First-principles data

According to DFT-PBEsol, an Ag<sub>8</sub>Cu(100) slab (space group No. 12) (film thickness 8.7 Å) has a calculated bandgap of 0.00 eV. At the hybrid DFT (HSE06) level, an InCdTiCl<sub>6</sub>(11-20) slab (space group No. 149) (film thickness 13.2 Å) shows a calculated bandgap of 2.68 eV. At the MN12-SX level, In4TaNb3O16 (space group C2) shows a calculated bandgap of 4.17 eV. According to hybrid DFT (HSE06), an Y<sub>5</sub>Bi<sub>4</sub>Te(110) slab (space group No. 87) (film thickness 13.9 Å) has a calculated bandgap of 0.00 eV.